Relaxed structures from a DFT study of a Si vacancy near the interface of SiO2 on the polar faces of 4H-SiC (model 3)

They can include metastable forms and reference structures, such as a clean host or a free molecule. Learned potentials proposed many of the starting structures, and made any amorphous part.

A periodic cell (C182H16O124Si237, charge +2), relaxed in HSE06:
559
Lattice="10.6704 11.089 0 -11.524 11.089 0 -0.2774 0.1456 26.3739" pbc="T T T"
C 4.123 4.501 0.609
C 3.27 7.493 0.601
C 3.685 15.578 0.623
C 2.849 18.565 0.594
C -0.968 3.016 0.747
C -5.59 9.638 0.691
C 5.503 9.657 0.691
C -3.494 11.873 0.683
C 7.607 11.884 0.679
C -6.496 12.615 0.707
C 4.599 12.616 0.723
C -1.394 14.099 0.739
C -4.385 14.856 0.674
C 6.7 14.852 0.701
C 0.036 0.056 0.757
C 1.955 2.185 0.757
C 1.154 5.222 0.763
C -1.8 5.969 0.806
C -4.788 6.705 0.781
C 6.311 6.717 0.768
C 0.333 8.171 0.812
C -2.584 8.978 0.823
C 8.511 8.974 0.824
C -8.687 10.413 0.838
C 2.406 10.413 0.848
C -0.391 11.142 0.763
C 1.529 13.27 0.766
C 0.724 16.309 0.757
C -2.23 17.059 0.799
C -0.094 19.263 0.8
Si -7.811 13.843 1.235
Si -2.253 4.244 1.333
Si 2.867 5.745 1.27
Si -6.089 7.935 1.312
Si 5.009 7.949 1.303
Si -6.911 10.882 1.282
Si 4.181 10.888 1.298
Si -1.754 12.351 1.281
Si 9.344 12.356 1.285
Si -4.786 13.117 1.306
Si 6.308 13.116 1.325
Si 3.284 13.839 1.255
Si 0.298 14.585 1.347
Si -2.674 15.333 1.321
Si -5.673 16.074 1.298
Si 5.413 16.068 1.319
Si 2.435 16.826 1.275
Si 0.726 3.5 1.351
Si -0.105 6.456 1.384
Si -3.07 7.204 1.357
Si 2.026 8.66 1.39
Si -0.869 9.445 1.418
Si -3.923 10.178 1.373
Si 7.176 10.186 1.367
Si -0.534 17.546 1.371
Si -3.497 18.295 1.359
Si 1.604 19.746 1.373
Si -1.296 20.536 1.412
Si -9.9 11.634 1.628
Si 1.194 11.633 1.635
C 0.749 3.501 3.246
C -2.242 4.237 3.23
C 2.888 5.73 3.189
C -3.078 7.214 3.244
C -6.089 7.939 3.209
C 5.008 7.943 3.206
C -3.93 10.158 3.247
C 7.167 10.162 3.246
C -6.929 10.887 3.202
C 4.166 10.887 3.213
C -1.793 12.362 3.206
C 9.304 12.367 3.214
C -4.795 13.11 3.199
C 6.301 13.109 3.214
C 3.295 13.848 3.181
C -7.801 13.851 3.169
C 0.321 14.586 3.239
C -2.667 15.325 3.217
C -5.662 16.07 3.195
C 5.429 16.067 3.209
C 2.457 16.819 3.187
C -3.509 18.306 3.244
C -0.094 6.458 3.272
C 2.04 8.662 3.28
C -0.919 9.423 3.298
C -0.525 17.55 3.257
C 1.614 19.756 3.264
C -1.347 20.518 3.292
C -9.909 11.635 3.423
C 1.187 11.628 3.427
Si 2.461 4.001 3.829
Si -3.523 5.474 3.843
Si 4.587 6.216 3.826
Si -5.222 11.384 3.84
Si -3.082 13.597 3.829
Si 8.012 13.599 3.843
Si -6.084 14.343 3.807
Si 5.009 14.343 3.827
Si 2.032 15.09 3.832
Si -3.943 16.563 3.83
Si 4.155 17.303 3.837
Si 0.312 1.797 3.915
Si -0.532 4.736 3.87
Si 1.615 6.94 3.882
Si -1.37 7.694 3.889
Si -4.374 8.429 3.851
Si 6.72 8.434 3.851
Si -7.354 9.167 3.86
Si 3.742 9.168 3.868
Si -2.217 10.65 3.874
Si 8.879 10.654 3.876
Si 5.874 11.386 3.851
Si -8.177 12.138 3.883
Si 2.916 12.137 3.894
Si -0.116 12.881 3.909
Si -0.956 15.826 3.857
Si 1.184 18.034 3.87
Si -1.797 18.788 3.879
Si 0.342 20.976 3.946
Si 0.768 9.883 3.956
C 2.469 3.997 5.745
C -3.518 5.474 5.742
C 4.595 6.212 5.734
C -4.372 8.423 5.748
C -5.22 11.377 5.736
C 5.874 11.382 5.747
C -3.081 13.599 5.73
C 8.011 13.602 5.745
C -6.074 14.341 5.713
C 5.017 14.344 5.727
C 2.038 15.09 5.737
C -3.936 16.564 5.729
C 4.16 17.304 5.734
C 0.324 1.797 5.804
C -0.522 4.741 5.77
C 1.625 6.939 5.791
C -1.37 7.691 5.785
C 6.715 8.428 5.754
C -7.356 9.171 5.758
C 3.738 9.171 5.768
C 0.765 9.894 5.834
C -2.225 10.644 5.768
C 8.868 10.65 5.773
C -8.189 12.136 5.778
C 2.903 12.133 5.78
C -0.103 12.875 5.79
C -0.945 15.83 5.752
C 1.186 18.043 5.765
C -1.802 18.788 5.772
C 0.336 20.994 5.823
Si -4.79 13.101 6.328
Si -2.648 15.33 6.339
Si -5.644 16.067 6.316
Si 5.439 16.071 6.349
Si 0.762 3.526 6.397
Si -2.234 4.243 6.359
Si 2.909 5.706 6.375
Si -0.088 6.461 6.4
Si -3.086 7.196 6.37
Si -6.081 7.932 6.369
Si 5.005 7.934 6.375
Si 2.046 8.663 6.421
Si -0.952 9.413 6.414
Si -3.937 10.143 6.364
Si 7.154 10.151 6.372
Si -6.92 10.887 6.372
Si 4.173 10.895 6.383
Si -9.91 11.645 6.402
Si 1.187 11.64 6.405
Si -1.806 12.37 6.376
Si 9.286 12.377 6.387
Si 6.297 13.111 6.35
Si -7.769 13.863 6.354
Si 3.316 13.863 6.369
Si 0.336 14.603 6.38
Si 2.462 16.81 6.373
Si -0.518 17.556 6.382
Si -3.513 18.292 6.357
Si 1.616 19.759 6.407
Si -1.379 20.508 6.41
C -2.221 4.25 8.245
C -4.791 13.095 8.213
C 6.295 13.106 8.236
C -2.633 15.335 8.222
C -5.618 16.068 8.216
C 5.437 16.073 8.238
C -3.509 18.295 8.243
C -1.379 1.288 8.267
C 0.776 3.541 8.311
C 2.929 5.688 8.309
C -0.069 6.473 8.304
C -3.074 7.198 8.258
C -6.084 7.929 8.26
C 4.986 7.921 8.284
C -9.061 8.679 8.299
C 2.037 8.657 8.324
C -0.954 9.42 8.308
C -3.938 10.134 8.255
C 7.15 10.139 8.265
C -6.93 10.883 8.258
C 4.161 10.888 8.267
C 1.181 11.638 8.302
C -9.913 11.655 8.302
C -1.802 12.366 8.254
C -7.768 13.855 8.263
C 3.309 13.86 8.252
C 0.342 14.601 8.271
C 2.456 16.815 8.266
C -0.514 17.567 8.274
C -1.378 20.516 8.305
Si -3.942 3.751 8.832
Si 6.313 6.719 8.837
Si -3.504 11.859 8.848
Si -6.497 12.603 8.843
Si -4.331 14.819 8.794
Si -7.29 15.551 8.848
Si -0.108 0.065 8.927
Si 2.048 2.292 8.905
Si -0.947 3.012 8.877
Si 1.225 5.271 8.945
Si -1.788 5.976 8.881
Si -4.785 6.708 8.865
Si 0.32 8.204 8.95
Si -2.655 8.912 8.919
Si 8.443 8.92 8.911
Si -5.648 9.649 8.876
Si 5.434 9.652 8.883
Si -8.638 10.404 8.909
Si 2.459 10.398 8.912
Si -0.533 11.147 8.928
Si 7.58 11.873 8.864
Si 4.577 12.625 8.869
Si 1.618 13.37 8.915
Si -1.364 14.088 8.861
Si 3.725 15.578 8.885
Si 0.756 16.329 8.907
Si -2.22 17.069 8.863
Si 2.88 18.527 8.919
Si -0.097 19.288 8.941
Si 3.279 7.399 8.953
C -3.937 3.753 10.695
C -4.775 6.714 10.744
C -3.515 11.848 10.721
C 7.573 11.856 10.74
C -6.51 12.618 10.724
C -1.375 14.081 10.74
C -4.348 14.813 10.652
C -2.217 17.074 10.746
C -5.256 17.775 10.707
C -0.114 0.083 10.841
C 2.073 2.349 10.81
C -0.92 3.026 10.755
C -1.757 5.979 10.772
C -2.649 8.904 10.835
C -5.657 9.649 10.761
C 5.398 9.608 10.767
C -8.646 10.423 10.805
C 2.453 10.39 10.805
C -0.548 11.16 10.841
C 4.562 12.619 10.752
C 1.616 13.375 10.824
C 3.712 15.58 10.778
C 0.742 16.335 10.807
C 2.866 18.528 10.829
C -3.085 19.989 10.824
C 1.367 5.359 10.909
C 3.176 7.232 10.924
C 0.31 8.229 10.874
C -0.098 19.307 10.861
Si -5.634 16.023 11.197
Si -2.225 4.247 11.306
Si -5.23 4.985 11.3
Si -4.783 13.091 11.261
Si 6.287 13.109 11.283
Si -2.634 15.337 11.282
Si 0.765 3.568 11.425
Si -3.077 7.163 11.441
Si -6.079 7.917 11.386
Si 4.967 7.87 11.396
Si -3.95 10.136 11.382
Si 7.132 10.124 11.383
Si -6.928 10.879 11.383
Si 4.162 10.891 11.388
Si -9.918 11.663 11.434
Si 1.168 11.653 11.438
Si -1.862 12.389 11.421
Si 9.242 12.396 11.438
Si -7.736 13.801 11.446
Si 0.309 14.61 11.404
Si -3.516 18.24 11.41
Si -0.113 6.534 11.506
Si -9.056 8.705 11.489
Si 1.992 8.723 11.512
Si -0.974 9.46 11.521
Si 3.329 13.871 11.466
Si 2.437 16.797 11.473
Si -0.521 17.573 11.456
Si -1.382 20.532 11.513
C 2.516 6.03 11.604
C -5.753 16.06 13.001
C -2.218 4.262 13.118
C 2.785 5.763 13.096
C -4.828 13.095 13.064
C 6.273 13.088 13.092
C -2.641 15.358 13.097
C 5.412 16.086 13.111
C 5 7.891 13.245
C 0.671 3.542 13.27
C -6.083 7.892 13.256
C -3.971 10.12 13.253
C 7.119 10.107 13.253
C -6.915 10.903 13.259
C 4.173 10.897 13.263
C -9.932 11.71 13.31
C 1.162 11.701 13.316
C -1.936 12.411 13.348
C 0.262 14.626 13.281
C -3.53 18.196 13.32
C -0.09 6.51 13.413
C -3.085 7.115 13.362
C -9.029 8.746 13.421
C 2.052 8.768 13.409
C 9.172 12.402 13.372
C -7.744 13.918 13.37
C 3.354 13.885 13.441
C 2.421 16.781 13.43
C -0.507 17.591 13.374
C -0.961 9.481 13.478
C -1.384 20.561 13.471
Si 4.556 6.154 13.723
Si 6.717 8.35 13.818
Si -4.376 8.362 13.838
Si -5.206 11.434 13.765
Si 5.88 11.425 13.772
Si -0.207 12.909 13.836
Si -3.269 13.768 13.83
Si -5.899 14.405 13.835
Si -4.031 16.37 13.791
Si 0.223 1.822 13.851
Si -2.839 2.666 13.862
Si 2.352 3.965 13.911
Si -0.634 4.768 13.892
Si -3.586 5.271 13.874
Si 3.835 9.186 13.946
Si -8.177 12.129 13.884
Si 2.918 12.132 13.913
Si 5.204 14.401 13.879
Si -1.034 15.865 13.878
Si 4.19 17.237 13.859
Si 1.616 7.067 13.996
Si -1.421 7.714 14.032
Si -7.253 9.175 13.955
Si -2.34 10.681 13.995
Si 8.757 10.662 13.997
Si 1.944 15.019 14.033
Si 1.21 18.106 14.032
Si -1.834 18.778 13.995
Si -10.301 10.019 14.064
Si 0.78 10.035 14.072
C -4.425 14.875 15.033
C -3.957 3.74 15.094
O 4.592 5.817 15.329
O 6.666 8.179 15.432
O 6.001 11.615 15.386
O -5.063 11.679 15.372
O -0.351 12.969 15.445
O 0.125 1.983 15.459
O -0.994 4.779 15.504
O -6.245 5.942 15.463
H -1.433 7.685 15.512
O -4.404 8.26 15.459
O 2.981 11.943 15.53
O -8.083 11.988 15.501
O -1.364 15.92 15.499
H -1.888 18.742 15.474
O 2.107 3.749 15.553
O 1.966 7.201 15.585
O -6.872 9.169 15.578
O 4.216 9.155 15.559
O 8.428 10.644 15.624
O -2.651 10.68 15.623
O -10.084 10.329 15.695
O 1.007 10.258 15.71
O 1.605 14.734 15.657
O 1.342 18.329 15.66
H -4.432 14.908 16.117
H -3.957 3.736 16.178
Si -3.992 11.113 16.448
Si 1.103 2.778 16.471
Si 5.511 8.682 16.451
Si -5.559 8.753 16.481
Si 7.077 11.049 16.453
Si 0.57 13.754 16.511
Si -9.111 11.333 16.575
Si 1.964 11.277 16.596
Si 4.569 5.939 16.953
Si -0.605 4.966 17.066
Si -1.036 15.991 17.085
Si 4.269 17.137 17.062
O 0.41 6.168 17.211
Si 1.846 6.804 17.168
O 6.275 9.867 17.248
Si 1.425 17.864 17.214
O -4.815 9.963 17.256
O 1.264 12.555 17.324
O -9.737 12.665 17.282
O 5.106 7.419 17.368
O 0.139 16.988 17.44
O 0.195 3.627 17.495
O 3.054 5.787 17.465
O -5.907 7.539 17.484
O 7.446 12.228 17.463
O -3.596 12.286 17.458
O -0.439 14.542 17.492
O 2.731 16.967 17.455
O -6.125 15.85 17.654
O -8.403 10.586 17.798
O 2.723 10.553 17.805
O 5.067 15.955 17.791
O -2.213 16.602 18.012
O -1.757 5.453 18.085
O 1.854 7.845 18.399
O 1.397 18.94 18.414
Si -3.922 12.778 18.943
O -4.518 14.277 18.921
Si 7.153 12.727 18.952
O 6.604 14.245 18.964
Si -5.844 15.179 19.107
Si 5.31 15.188 19.194
O -0.554 7.637 19.42
Si -8.527 10.549 19.417
Si 2.596 10.543 19.423
Si -1.903 17.371 19.438
O -1.011 18.741 19.418
Si -1.466 6.282 19.482
O -7.078 14.257 19.594
O 4.051 14.276 19.639
Si 0.938 8.221 19.707
O -4.988 11.792 19.67
O 6.071 11.767 19.687
Si 0.484 19.311 19.718
O -9.943 9.833 19.82
O 1.173 9.831 19.811
O 8.554 12.641 19.755
O -2.539 12.751 19.78
O -7.269 9.635 19.89
O 3.84 9.62 19.913
O -2.914 6.738 19.998
O -3.349 17.787 20
O -8.482 12.039 20.061
O 2.651 12.037 20.057
O -5.577 16.353 20.175
O -5.063 5.218 20.317
O -1.112 16.264 20.332
O -0.692 5.214 20.43
O -5.237 7.872 20.486
O 5.885 7.881 20.515
Si -7.689 13.281 20.746
Si -4.768 17.628 20.741
Si -4.318 6.576 20.771
Si 3.421 13.282 20.765
Si -6.327 8.949 21.014
Si 4.783 8.943 21.043
O 1.392 7.636 21.155
O 0.937 18.72 21.166
Si -5.247 11.706 21.279
Si 5.842 11.699 21.302
Si 8.64 12.717 21.362
Si -2.482 12.813 21.39
O -6.505 12.642 21.645
O -5.514 10.172 21.716
O 4.596 12.645 21.681
O 2.487 14.149 21.748
O -8.597 14.163 21.74
O -1.597 3.105 21.777
O 5.578 10.171 21.755
O -2.116 14.307 21.835
Si -1.169 15.609 21.807
Si -0.739 4.455 21.855
O -7.289 8.153 22.027
O 9.674 11.654 21.985
O -1.414 11.783 22.015
O 7.176 12.329 21.963
O -3.932 12.35 21.969
O 2.802 5.715 22.107
O 3.825 8.144 22.055
O 2.378 16.796 22.088
O -3.978 6.416 22.346
Si 2.482 7.292 22.303
O -4.458 17.347 22.312
Si 2.051 18.371 22.291
O 0.265 15.259 22.427
O 0.709 4.159 22.472
Si 2.31 4.267 22.631
Si 1.865 15.355 22.618
O -1.88 16.702 22.741
O -1.524 5.41 22.866
O 8.812 9.549 23.282
O -2.363 9.683 23.285
Si -2.876 6.011 23.444
Si 9.507 11.003 23.445
Si -3.303 17.025 23.389
Si -1.605 11.103 23.46
O 2.021 7.622 23.859
O 1.618 18.671 23.861
O -11.222 11.051 24.122
O -0.136 11.062 24.13
O 2.733 4.193 24.208
O -2.363 7.304 24.247
O 2.26 15.281 24.204
O -3.006 18.296 24.317
Si -3.006 8.745 24.433
O -3.691 15.878 24.434
Si -3.475 19.803 24.436
O 6.442 8.716 24.518
O 8.567 11.829 24.454
O -2.503 11.968 24.481
O -3.486 5.052 24.563
O -4.606 8.577 24.57
O -6.22 15.295 24.611
O -7.103 9.069 24.697
O 3.946 9.143 24.71
O -5.106 11.047 24.675
O 5.893 11.192 24.71
O -4.501 13.466 24.695
O 6.85 13.584 24.677
O 4.805 15.101 24.657
O 4.066 6.432 24.777
O 3.669 17.453 24.777
Si 3.924 4.848 25.112
Si -7.906 7.697 25.054
Si 3.161 7.758 25.058
Si 3.474 15.873 25.121
Si -5.686 9.633 25.212
Si 5.363 9.733 25.205
Si -3.945 12.064 25.205
Si 7.164 12.105 25.196
Si -4.762 14.951 25.189
Si 6.309 14.976 25.224
Si -10.702 11.492 25.574
Si 0.394 11.488 25.582
O 1.359 1.974 25.734
O 0.945 13.053 25.742
O -2.527 9.414 25.817
O 8.574 9.358 25.814
O 1.735 10.548 25.817
O -9.354 10.563 25.806
H -1.21 3.186 26.023
H 0.818 5.36 26.039
H 6.055 6.872 26.047
H -6.766 12.742 25.982
H 4.325 12.745 25.999
H -1.634 14.268 26.016
H 0.395 16.445 26.033
H -2.042 6.136 26.09
H -5.043 6.846 26.061
H 0.056 8.326 26.089
H -2.484 17.228 26.082
H -0.374 19.422 26.078
